We ran CCSD(T)//ωB97X-D3(BJ) on the gas-phase dissociative electron attachment e⁻ + ZnMeF → ZnF + CH3⁻ (remark: not checked against measurements) and found that its thermochemical threshold at 0 K is 3.29 eV. When the gas-phase dissociative electron attachment e⁻ + HfCl2(NMe2) → HfCl2⁻ + NMe2 is calculated with PBE0-D3(BJ)//ωB97X-D3(BJ) (remark: not checked against measurements), the thermochemical threshold at 0 K is 2.82 eV. When the gas-phase dissociative ionization e⁻ + In(allyl)Me2 → InMe2 + allyl⁺ + 2 e⁻ is calculated with ωB97M-V//ωB97X-D3(BJ) (remark: not checked against measurements), the thermochemical threshold at 0 K is 10.10 eV. We ran ωB97M-V//ωB97X-D3(BJ) on the gas-phase electron–CH2BrI collision process yielding the CH2Br⁺ fragment ion, a neutral I atom and 2 free electrons and found that its thermochemical threshold at 0 K is 10.64 eV. We ran PBE0-D3(BJ)//ωB97X-D3(BJ) on the production of SiH3⁻ plus AlCl2 by dissociative attachment of a free electron to vapor-phase Al(SiH3)Cl2 (remark: not checked against measurements) and found that its thermochemical threshold at 0 K is 1.60 eV. When the gas-phase dissociative ionization e⁻ + SiMe2(OMe)2 → SiMe2(OMe) + OCH3⁺ (rearranged) + 2 e⁻ is calculated with PBE0-D3(BJ)//ωB97X-D3(BJ) (remark: not checked against measurements), the thermochemical threshold at 0 K is 12.24 eV. When the gas-phase dissociative ionization e⁻ + LaOBr → LaO⁺ + Br + 2 e⁻ is calculated with CCSD(T)//ωB97X-D3(BJ) (remark: not checked against measurements), the thermochemical threshold at 0 K is 9.43 eV. When the gas-phase dissociative ionization e⁻ + W(CO)5(OH2) → W(CO)4(OH2) + CO⁺ + 2 e⁻ is calculated with PBE0-D3(BJ)//ωB97X-D3(BJ) (remark: not checked against measurements), the thermochemical threshold at 0 K is 15.76 eV. We ran B2GP-PLYP-D3(BJ)//ωB97X-D3(BJ) on H atom elimination from WH2F upon gas-phase electron capture to leave the WHF⁻ anion (remark: not checked against measurements; a ground state's spin is unsure) and found that its thermochemical threshold at 0 K is 1.88 eV. We ran ωB97M-V//ωB97X-D3(BJ) on the gas-phase dissociative electron attachment e⁻ + RhCp(CO)2 → Rh(CO)2⁻ + Cp (remark: not checked against measurements) and found that its thermochemical threshold at 0 K is 1.92 eV. We ran ωB97M-V//ωB97X-D3(BJ) on the gas-phase dissociative ionization e⁻ + InMeBr → InMe⁺ + Br + 2 e⁻ (remark: not checked against measurements) and found that its thermochemical threshold at 0 K is 9.60 eV. When the electron-induced fragmentation of gas-phase HfF into F⁺, a neutral hafnium atom and 2 outgoing electrons is calculated with PBE0-D3(BJ)//ωB97X-D3(BJ) (remark: not checked against measurements; an atom's spin-orbit lowering may be too small), the thermochemical threshold at 0 K is 24.18 eV. We ran B2GP-PLYP-D3(BJ)//ωB97X-D3(BJ) on S atom elimination from MoSF2 upon gas-phase electron capture to leave the MoF2⁻ anion (remark: not checked against measurements; spin-contaminated; a ground state's spin is unsure) and found that its thermochemical threshold at 0 K is 3.32 eV. We ran B2GP-PLYP-D3(BJ)//ωB97X-D3(BJ) on the dissociative (e,2e) reaction of gas-phase AlOCl leading to neutral AlCl and the O⁺ ion (remark: not checked against measurements) and found that its thermochemical threshold at 0 K is 18.02 eV. When Cl atom elimination from MoHCl4 upon gas-phase electron capture to leave the MoHCl3⁻ anion is calculated with CCSD(T)//ωB97X-D3(BJ) (remark: not checked against measurements; a large triples correction), the thermochemical threshold at 0 K is -0.21 eV. We ran CCSD(T)//ωB97X-D3(BJ) on the gas-phase dissociative electron attachment e⁻ + Si(OMe)(OEt) → Si(OMe) + OEt⁻ (remark: not checked against measurements) and found that its thermochemical threshold at 0 K is 3.16 eV. We ran CCSD(T)//ωB97X-D3(BJ) on the gas-phase dissociative electron attachment e⁻ + pyridine → C5H4N (SMILES [c]1ccncc1) + H⁻ (remark: not checked against measurements) and found that its thermochemical threshold at 0 K is 4.05 eV. We ran ωB97M-V//ωB97X-D3(BJ) on the gas-phase ion-pair formation e⁻ + TiCl(OMe)2 → TiCl(OMe)⁺ + OCH3⁻ + e⁻ (remark: not checked against measurements) and found that its thermochemical threshold at 0 K is 10.18 eV. When the gas-phase dissociative electron attachment e⁻ + IrCp(CO)(NCMe) → IrCp(CO)⁻ + MeCN (NCMe: acetonitrile) is calculated with ωB97M-V//ωB97X-D3(BJ) (remark: not checked against measurements), the thermochemical threshold at 0 K is 0.04 eV. When the gas-phase dissociative ionization e⁻ + PH(NHMe)2 → PH(NHMe)⁺ + NHMe + 2 e⁻ is calculated with CCSD(T)//ωB97X-D3(BJ) (remark: not checked against measurements), the thermochemical threshold at 0 K is 10.07 eV. We ran PBE0-D3(BJ)//ωB97X-D3(BJ) on the gas-phase dissociative ionization e⁻ + SnH2(NCMe) → SnH(NCMe) + H⁺ + 2 e⁻ (NCMe: acetonitrile) (remark: not checked against measurements) and found that its thermochemical threshold at 0 K is 16.22 eV. We ran B2GP-PLYP-D3(BJ)//ωB97X-D3(BJ) on H atom elimination from AlH3 upon gas-phase electron capture to leave the AlH2⁻ anion (remark: not checked against measurements) and found that its thermochemical threshold at 0 K is 2.58 eV. We ran CCSD(T)//ωB97X-D3(BJ) on the gas-phase ion-pair formation e⁻ + P2 → P⁺ + P⁻ + e⁻ (parent molecule: diphosphorus) (remark: not checked against measurements) and found that its thermochemical threshold at 0 K is 14.64 eV. We ran B2GP-PLYP-D3(BJ)//ωB97X-D3(BJ) on the gas-phase dissociative ionization e⁻ + InMe2Cl → InMeCl⁺ + CH3 + 2 e⁻ (remark: not checked against measurements) and found that its thermochemical threshold at 0 K is 9.51 eV. We ran CCSD(T)//ωB97X-D3(BJ) on the electron-induced heterolytic cleavage IrF2(NH2) → IrF(NH2)⁺ + F⁻ in the gas phase (remark: not checked against measurements) and found that its thermochemical threshold at 0 K is 9.55 eV. When the reaction CaH(g) + e⁻ → Ca⁺(g) + H⁻(g) + e⁻ is calculated with r2SCAN-D4//ωB97X-D3(BJ) (remark: not checked against measurements), the thermochemical threshold at 0 K is 7.20 eV. When the gas-phase ion-pair formation e⁻ + HfBr(NMe2)3 → Hf(NMe2)3⁺ + Br⁻ + e⁻ is calculated with ωB97M-V//ωB97X-D3(BJ) (remark: not checked against measurements), the thermochemical threshold at 0 K is 7.02 eV. When the gas-phase dissociative electron attachment e⁻ + ZrCl3(OtBu) → ZrCl2(OtBu)⁻ + Cl is calculated with PBE0-D3(BJ)//ωB97X-D3(BJ) (remark: not checked against measurements), the thermochemical threshold at 0 K is 4.21 eV. When the production of SH⁻ plus In(SH)2 by dissociative attachment of a free electron to vapor-phase In(SH)3 is calculated with r2SCAN-D4//ωB97X-D3(BJ) (remark: not checked against measurements), the thermochemical threshold at 0 K is 0.73 eV. We ran ωB97M-V//ωB97X-D3(BJ) on the gas-phase dissociative ionization e⁻ + NMe3 → CH2NMe2⁺ + H + 2 e⁻ (parent molecule: trimethylamine) and found that its thermochemical threshold at 0 K is 9.38 eV. When the gas-phase dissociative electron attachment e⁻ + InMeF(dmp) → InMeF + dmp⁻ (dmp: 3-dimethylaminopropyl) is calculated with B2GP-PLYP-D3(BJ)//ωB97X-D3(BJ) (remark: not checked against measurements), the thermochemical threshold at 0 K is 3.43 eV. We ran B2GP-PLYP-D3(BJ)//ωB97X-D3(BJ) on the gas-phase dissociative ionization e⁻ + PbBr2 → PbBr⁺ + Br + 2 e⁻ (remark: not checked against measurements) and found that its thermochemical threshold at 0 K is 10.20 eV.